Calculated properties

Crystal	Space group	System	Functional	Remark	Result
dizinc stannate	#91	Sc incorporated on the Zn sublattice (Sc_{Zn}), on the 4a site with 6 O neighbours at a mean 2.13 Å	DD-RSH-CAM	-	nearest-neighbour Sc–O distance, charge state +1 2.04 Å; off-center displacement of Sc (charge state +1) 0.00 Å
adsorbate-free rutile-type TiO2(110)	-	ordered monolayer of the phosphonic acid C11H26NO3P (R-PO(OH)2 → RPO3H* + H*, R = 11-aminoundecyl, H* on a surface anion)	rev-vdW-DF2	not checked against measurements; sensitive to the slab's thickness; a small difference, which magnifies errors; at one density or more, protons moved, so the layer isn't quite the equation's product	reaction energy per additional molecule as coverage goes from 2.61 to 3.49 nm⁻² (negative if favourable) -2.8 eV
bare Ge(100) in the p(2×2) buckled-dimer reconstruction	-	W atom (bonded to 6 F, and to Ge of the surface) of intact adsorbed WF6, coverage 0.78 per nm²	HSE06 ΔSCF on r2SCAN+rVV10 geometries	not checked against measurements; partly dissociated, with a bond stretched by over 18%; less sure, as electrons probably drifted into a level that the hole pulls down; less sure for a transition metal in a compound	W 4f7/2 chemical shift referenced to the tungsten atom bonded to 6 F in the free WF6 molecule -5.74 eV
surface reaction SiH2Cl2(ads) → SiH2Cl(ads) + Cl(ads) on Co/Si-terminated CoSi(100) initially covered with CH2CHCH2 at 3.4 per nm²	-	1.17 nm² cell	harmonic transition-state theory on RPBE//rev-vdW-DF2	the layer rearranges into a higher form than its reference, and a lower one may exist; the saddle has no imaginary mode on a rigid slab	common logarithm of the rate constant of the back reaction in s⁻¹ per site, at 300 °C and unit coverages 5.6
hydroxylated bixbyite In2O3(111) with 3.4 bridging OH/nm²	-	reaction O-H* + Sn(OMe)4 → O-Sn(OMe)3* + MeOH (first ligand exchange), 1.78 nm² cell	HSE06-D3(BJ)//r2SCAN+rVV10	r2SCAN+rVV10 missed its lab check on barriers; a lower path may exist; the saddle may be that of another motion	E_a from the adsorbed state 1.26 eV; relative energy of the transition state (zero = separated reactants) -2.18 eV; reverse activation energy from the adsorbed products 0.23 eV; overall kinetic barrier for reaction and desorption (largest cumulative climb between any state and a later one) 1.65 eV
clean (110) surface of GaSb	-	reaction As2(g) → As2* (adsorption of a growth species), 1.58 nm² cell	r2SCAN+rVV10	not checked against measurements; includes a rearrangement of the surface	adsorbate binding energy E_b (negative if bound) -1.57 eV
low-cristobalite SiO2(101) (single-silanol coverage: 4.9 nm⁻²)	-	band of the antisymmetric Ru-C stretch of CH bonded to two C and Ru (one mode per cell) at the reacting site after the step O-H* + Ru(EtCp)(dmpd) → O-Ru(EtCp)* + Hdmpd (dmpd = 2,4-dimethylpentadienyl), 1.6 nm² cell	r2SCAN+rVV10	not checked against measurements; the product may have lower forms	out-of-plane IR intensity per cell 2.0 km/mol
monoclinic hafnium dioxide	#14	defect pair of Sc incorporated on the Hf sublattice and Ti incorporated on the Hf sublattice (Sc_{Hf}–Ti_{Hf}), charge 0, spin 1/2, about C1 symmetry, nucleus: Sc with 7 O at 2.12 to 2.32 Å, part of the defect, 2.19 Å from the atom with the most spin	hybrid DFT (HSE06)	a lower, rearranged state exists	net unpaired spin inside the atomic Voronoi polyhedron -0.008 electrons; N_s↑ − N_s↓ in the atom's PAW sphere -0.001 electrons; PAW-sphere p spin population of the atom -0.002 electrons; d-projected spin magnetization within the atom's PAW sphere -0.008 electrons